GGA-PBE predicts that CdZnTe2 (P3m1, #156) (-2% uniaxial strain along [11-20]) (remark: without LO-TO splitting) has a top optical phonon of 166 cm⁻¹.

TPSS gives AgSbV2O6 (R3, #146) a density of states within about 0.2 eV of the Fermi level of 0.558 states/eV per atom, a spin polarisation near the Fermi level of 100 % and a largest spin moment on one atom of 1.265 μB.

r²SCAN gives rutile SnO2 (P42/mnm, #136) a calculated band gap of 1.77 eV. In experiments on it, the band gap is 3.6 eV (n-type).

GGA-PBEsol gives LiAgCuS2 (C2/m, #12) a density of 4.392 g/cm³, a mean distance to the nearest neighbour of 2.415 Å, a lattice constant a of 7.028 Å, a lattice constant b of 6.358 Å, a lattice constant c of 5.282 Å and a β of the conventional cell of 129.0 °.

GGA-PBEsol predicts that TiW (P21/m, #11) (+0.5% biaxial strain in the (001) plane) (remark: without LO-TO splitting) has a top optical phonon of 265 cm⁻¹.

PBE+rVV10L predicts that ZrTiSi2 (Pmn21, #31) (-3% uniaxial strain along [001]) has a density of states within about 0.2 eV of the Fermi level of 0.277 states/eV per atom.

RPBE predicts that SnGeBi4Se8 (C2/m, #12) (remark: doubtful: it includes the strain energy of another functional's geometry) has an energy of formation of -0.29 eV per atom.

GFN1-xTB (tight binding) gives GeSi2N4 (Imma, #74) (+1.6% biaxial strain in the (001) plane) a lowest optical phonon at the zone centre (negative if imaginary) of 91.11 cm⁻¹.